Computed values

1. Mg6Zn4CdSi (Cmmm): PET-MAD-S 1.6 (machine-learned potential) Hill shear modulus 14.10 GPa, VRH Young's modulus 38.90 GPa, polycrystalline Poisson's ratio ν (Hill average) 0.379, isotropic aggregate V_P 4.137 km/s, transverse elastic wave velocity in the polycrystal 1.825 km/s, Debye temperature from elastic constants 234.5 K
2. tetragonal GaLi8 (I4/mmm): PET-OMat-S (machine-learned potential) (remark: doubtful: it relaxed to a cell whose proportions differ from the given one's by over 8%) Hill shear modulus 6.89 GPa, VRH Young's modulus 18.27 GPa, elastic modulus C11 34.65 GPa, elastic modulus C12 1.09 GPa, elastic modulus C13 15.34 GPa, elastic modulus C33 25.85 GPa